Simulation summary

formula & symmetry & case & theory & result \\
\hline
Sr2CrO4Cl & Pbcm & - & r²SCAN+U & Sr a-axis RMS displacement at 298 K 0.093 angstrom; rms displacement of Sr along the b axis at 298 K 0.088 angstrom; square root of the c-axis mean-square displacement (MSD) of Sr at 298 K 0.096 angstrom; Cr a-axis RMS displacement at 298 K 0.073 angstrom; rms displacement of Cr along the b axis at 298 K 0.078 angstrom; square root of the c-axis mean-square displacement (MSD) of Cr at 298 K 0.078 angstrom \\
Y$_3$ONS$_2$ & C2/m & at 300 kelvin & DFT (r2SCAN) & median phonon group velocity (heat-carrying modes, minimum-κ direction) 2.1 km/s; median relaxation time τ of the heat carriers in the most thermally resistive direction 21 ps \\
Cd$_3$Te$_2$Se & Cc & - & HSE06 with spin–orbit coupling & undoped Seebeck coefficient α at 900 K (scattering rate ∝ DOS) -688 μV K⁻¹ \\
cubic Ca3AsBr3 & Pm-3m, no. 221 & - & r²SCAN+rVV10 and r²SCAN & strongest IR peak position 178 cm⁻¹; IR intensity of the most intense mode 1341 km/mol; infrared intensity sum 1806 km/mol; ω$_{LO}$,max 259 cm⁻¹ \\